| Compound | Space group | System | Method | Remark | Result |
|---|---|---|---|---|---|
| CsYSe$_{2}$ | R$\bar{3}$m | - | PBEsol | - | electron band mass 0.45 m_e |
| CsLiCdO$_{2}$ | C2/m | - | r²SCAN | - | cell volume per atom 17 Å3/atom |
| Sr$_{2}$PdGe | Amm2 | - | LDA+SOC | - | mean density of states in a window of roughly ±0.2 eV centred on E$_{F}$ 0.588 states/eV per atom; ⟨v$_{F}$⟩ 3.582 10⁵ m/s |
| dipotassium ditelluride (KTe) | Pbam | - | SG4 | without LO-TO splitting | highest-frequency Γ mode without LO–TO splitting 150 cm-1 |
| InGa$_{4}$BSb$_{6}$ | P3m1 | - | PET-MAD-S 1.6+D3(BJ) (machine-learned potential) | without LO-TO splitting | highest-frequency Γ mode without LO–TO splitting 544 cm-1 |
| CaZrBi2 | C2/m | - | PBEsol | - | mean density of states in a window of roughly ±0.4 eV centred on E$_{F}$ 0.341 states/eV per atom |
| Au2Zn | I4/mmm | - | HSE06 | without LO-TO splitting | highest-frequency Γ mode without LO–TO splitting 168 cm-1 |
| SrCuGe2Si | I4mm | - | HSEsol | - | theoretical E$_{gap}$ 0.0 eV |
| RuInNaH6 | P312 | - | MACE-MPA-0 (machine-learned potential) | - | formation energy per atom -0.1 eV atom⁻¹ |
| Ba$_{2}$Y$_{2}$Ag$_{2}$SeS$_{5}$ | Cm | - | r²SCAN | - | cell volume per atom 25 Å3/atom |
| AlB$_{2}$N$_{3}$ | Cm | (001) plane strained biaxially by +2%, remaining dimensions unchanged | HSE06+BSE | - | refractive index at 589 nm including excitonic effects 2.336 |
| SrCaAu$_{2}$Ga$_{2}$ | P$\bar{3}$m1 | - | SevenNet-0 (machine-learned potential) | - | arithmetic mean of the Voigt and Reuss shear moduli 15.26 GPa; Young's modulus (Voigt–Reuss–Hill average) 41.36 GPa; elastic stiffness coefficient c$_{11}$ 87.34 GPa; elastic stiffness coefficient c$_{12}$ 51.82 GPa; elastic stiffness coefficient c$_{13}$ 32.82 GPa; elastic stiffness coefficient c$_{33}$ 48.73 GPa |